{"compound": "HfZrO4", "space_group": "P21/c", "method": "PBEsol", "total energy with respect to the P21 structure [meV/atom]": 69.17}